Calculated properties

formula  space group  case  theory  result
CuInSnSe4  Imma  on the lattice of CuInSnS4  r2SCAN  nearest-neighbor distance averaged over all atoms 2.376 Å; mean Se-site bond distance (CN = 4) 2.541 Å
Co6PtNi  C2/m  +2.4% uniaxial strain along [100], other dimensions held  PBEsol  nearest-neighbor distance averaged over all atoms 2.442 Å; shortest Ni–X distance (X in the first shell) 2.445 Å; longest Ni–X distance (X = first-shell neighbor) 2.556 Å
monoclinic ZrO2  P21/c, No. 14  +3% shear strain between [010] and [100]  HSE06  nearest-neighbor distance averaged over all atoms 2.080 Å; shortest Zr–X distance (X in the first shell) 2.026 Å; longest Zr–X distance (X = first-shell neighbor) 2.287 Å
Na2H11PO8  Pmn21  +3% uniaxial strain along [100], other dimensions held  r2SCAN+D3(BJ)  nearest-neighbor distance averaged over all atoms 1.218 Å; shortest H–X distance (X in the first shell) 0.976 Å; longest H–X distance (X = first-shell neighbor) 1.412 Å